Formula; Symmetry; Case; Method; Result
RuRh4Pt4; #139; (100)-oriented surface, 16.3-Å-thick slab; r2SCAN; "avg. NN distance rNN 2.634 Å; slab thickness d between the centres of the outermost atoms 14.84 Å; closest atom–atom distance 2.558 Å"
TaSnS4; #12; atomically thin sheet, 5L; rVV10; "avg. NN distance rNN 2.505 Å; out-of-plane distance between the outermost atoms 25.78 Å; average interlayer distance d 5.713 Å"
BaBi2O6; #70; (010)-oriented surface, 8.1-Å-thick slab; HSE06; "avg. NN distance rNN 2.107 Å; slab thickness d between the centres of the outermost atoms 6.474 Å; closest atom–atom distance 1.943 Å"
CaIr2B2; #70; (010)-oriented surface, 4.6-Å-thick slab; r2SCAN; "avg. NN distance rNN 2.143 Å; slab thickness d between the centres of the outermost atoms 3.012 Å; closest atom–atom distance 1.951 Å"